HSE06 predicts that the Ga_Si–F_C center in 4H-CSi in P6_3mc, No. 186 (4H polytype, charge +1, spin 1/2, on the hexagonal site of Si and the quasi-cubic site of C, about C1 symmetry, nucleus: Ga with 3 C at 1.94 to 1.95 Å, part of the defect, 3.44 Å from the atom with the most spin) (remark: this charge is never the stable one; the isotropic part lacks core polarization) has an isotropic hf interaction constant a of ⁶⁹Ga of 38.4 MHz and a ⁶⁹Ga anisotropic hyperfine parameter b (A∥ = a + 2b) of 17.8 MHz.